According to r2SCAN meta-GGA, Ca5CuMg (space group P4/mmm, #123) has a D(EF) of 0.96 per eV per atom.

According to r2SCAN meta-GGA, Na3POS3 (space group Cmc21) has a hole mass along the b-axis of 3.8 m_e, an a-axis hole mass mh,a of 7.0 m_e and a c-axis hole effective mass of 14 m_e.

According to r2SCAN meta-GGA, B2C2Gd (space group P4/mbm, #127) has an electron occupation of the 5d subshell per gadolinium atom of 1.8, a DOS-weighted average of E − EF over occupied Gd 5d states of -4.57 eV, an electron occupation of the 4f subshell per gadolinium atom of 7.1, a DOS-weighted average of E − EF over occupied Gd 4f states of -5.53 eV, an electron occupation of the 2p subshell per boron atom of 2.2 and an electron occupation of the 2p subshell per carbon atom of 3.4.

According to r2SCAN+rVV10, Cl4HgRbTl (space group P2_1/m, #11) has a mean atomic volume of 30.6 Å3/atom.